Calculated properties

According to HSE06, PdVSe4 in Cm, #8 has a theoretical least direct gap of 0.69 eV.

At the HSE06 level, NaAg2NiCl6 in P1 shows a theoretical least direct gap of 0.72 eV.

According to HSE06, Na11Zn2O8 in Pmm2, #25 has a theoretical least direct gap of 0.51 eV.

At the HSE06 level, Ca2MnVO7 in Cm shows a theoretical least direct gap of 3.38 eV.

At the HSE06 level, Mn2BrCl3 in C2/m, #12 shows a theoretical least direct gap of 4.28 eV.

At the r2SCAN+rVV10 level, KTl2PaS4 in P2/m shows a theoretical least direct gap of 1.33 eV and a theoretical band gap with spin-orbit coupling of 0.73 eV.

At the HSE06 level, K2Ga2O(BO3)2 in P321, #150 shows a theoretical least direct gap of 5.71 eV and a theoretical band gap with spin-orbit coupling of 5.70 eV.

According to HSE06, Tl2NbBr4F2 in I4/mmm, #139 has a theoretical least direct gap of 2.36 eV.